CrMnAl2, (110) film, about 10 Å thick, with Cd for the outermost Al by hybrid DFT (HSE06) → electron work function 4.48 eV
titanium(IV) sulfide (TiS2), Bi_S in a sheet, 1 in 24 by DFT-LDA (remark: doubtful) → electron work function 5.35 eV
MnFeAs (P-62m), (10-10) surface, 21.4 Å film by hybrid DFT (HSE06) → electron work function 4.28 eV
Cu1 Pd2 V1 (110) surface (#123), 9.6 Å film by DFT-LDA → electron work function 4.96 eV
Nb4 Ni1 (010) surface (#69), 8.6 Å film by DFT (r2SCAN) → electron work function 4.24 eV
Cu3Sn (I4/mmm), (100) surface, 7.7 Å film by r²SCAN+SOC → electron work function 4.54 eV
Ba2 Cu3 O5 (100) surface (#65), 7.9 Å film by DFT (r2SCAN) → electron work function 4.02 eV
F6 Ga1 Pd1 (010) surface (#2), 11.2 Å film by DFT (PBEsol) → electron work function 8.80 eV
Mo1 O6 V2 (001) surface (#136), 12.3 Å film by hybrid DFT (HSE06) → electron work function 4.08 eV
Hf2 N1 Zn1 (11-20) surface (#166), 6.4 Å film by DFT-LDA → electron work function 3.03 eV
In1 La1 Mg2 Si1 (100) surface (#107), 8.8 Å film by hybrid DFT (HSE06) → electron work function 3.61 eV
Ag2 Pt3, (0001)-oriented slab, about 12 Å thick, with Ru for the outermost Pt by HSE12s (remark: doubtful) → electron work function 4.55 eV
Ge1 O1 Sc1, (100)-oriented slab, about 7 Å thick (on the ordered crystal's own axes) by DFT (PBEsol) → electron work function 3.98 eV
Ge2 Mn1 Rh1 Sr1, (100)-oriented slab, about 8 Å thick, with Ti for the outermost Mn by hybrid DFT (HSE06) (remark: doubtful) → electron work function 3.76 eV
Ge1 Sb2 Ti5 (101) surface (#140), 4.6 Å film by r²SCAN+D3(BJ)-ATM → electron work function 4.26 eV
Al1 Ir2 Ti1 Y1 (100) surface (#119), 6.0 Å film by DFT (r2SCAN) → electron work function 3.83 eV
La1 Pt3 Sb1 (100) surface (#107), 12.5 Å film by hybrid DFT (HSE06) → electron work function 3.85 eV
YScSi (I4/mmm), (100) surface, 8.3 Å film by DFT (PBEsol) → electron work function 3.23 eV
Au1 Ba1 Mg2 (11-20) surface (#160), 7.2 Å film by DFT (r2SCAN) → electron work function 2.50 eV
Al8 W3 (100) surface (#12), 8.9 Å film by DFT (r2SCAN) → electron work function 4.20 eV
Cu4 Ge4 Ta5 (101) surface (#87), 6.9 Å film by hybrid DFT (HSE06) → electron work function 4.28 eV
CaMgAu2 (P4/mmm), (110) surface, 7.2 Å film by hybrid DFT (HSE06) → electron work function 3.22 eV
Al1 Pt3 (311) surface (#221), 4.7 Å film by DFT (r2SCAN) → electron work function 5.21 eV
Ag1 Hf3 Mn2 (110) surface (#123), 4.4 Å film by DFT (PBEsol) → electron work function 3.92 eV
Rh3 Zn2 Zr1 (10-10) surface (#164), 11.3 Å film by hybrid DFT (HSE06) → electron work function 3.90 eV
Au1 V1 (100) surface (#11), 5.5 Å film by hybrid DFT (HSE06) → electron work function 4.27 eV
LaPd4In2 (I4/mmm), (101) surface, 13.1 Å film by optB88-vdW → electron work function 4.61 eV
Au3 Mg2 Ti1 (101) surface (#123), 12.1 Å film by TM → electron work function 4.01 eV
Cu2 Si2 U1 (100) surface (#139), 3.9 Å film by DFT (r2SCAN) (remark: doubtful: the cell isn't fully relaxed) → electron work function 3.95 eV
Cu1 O4 Sn3, two-dimensional crystal by DFT (PBEsol) (remark: doubtful) → electron work function 4.64 eV
Sb4 Sc5 Te1 (001) surface (#87), 11.6 Å film by TASK → electron work function 3.39 eV
Ge1 Ni1 Zr1 (10-10) surface (#186), 7.1 Å film by DFT (r2SCAN) → electron work function 4.78 eV